Ra₂MnNbO₆ in I4/mmm, no. 139 by r²SCAN+U => electron mass m* in the basal (ab) plane 0.34 mₑ
MnSc₃O₇ in P2₁, no. 4 by r²SCAN+U => electron effective mass along the b axis 16 mₑ, effective mass of electrons at an angle of 15° to the normal of the (100) plane 19 mₑ, electron effective mass at 15° from the c axis 40 mₑ
Cs₂NbF₆ in C2/m, no. 12 by DFT-r2SCAN => conduction-band effective mass along a 22 mₑ
ZnNiPtO₄ in Imma, no. 74 by r²SCAN+U => effective electron mass in the c direction 0.42 mₑ, conduction-band effective mass along a 0.45 mₑ, electron effective mass along the b axis 0.62 mₑ